First-principles data

[r²SCAN+rVV10] clean (0001) surface of β-Si₃N₄, F atom (bonded to Si of the surface; F-surface Si 1.57 Å) of the adsorbed product of the step WF5* → WF4* + F* (earlier: WF6 dissociates at its bond to F), coverage 0.67 × 10¹⁴ cm⁻² (remark: the surface is metastable, as it has a lower form; the product may have lower forms): height above the adsorbate-free surface's top heavy atom = 1.0 Å
[r²SCAN+rVV10] hydroxylated monoclinic HfO2(-111), with 2.3 terminal OH and 2.3 bridging OH per nm², N atom (in C12H30N4W; bonded to 2 C and W, and to Hf of the surface; N-C 1.47 to 1.48 Å, N-W 2.17 Å, N-surface Hf 2.47 Å) of reacted W(NtBu)2(NMe2)2 (turned into C12H31N4OW (with OH from the slab, on Hf and O)), coverage 0.57 per nm² (remark: other products may be lower): height above the adsorbate-free surface's top heavy atom = 0.7 Å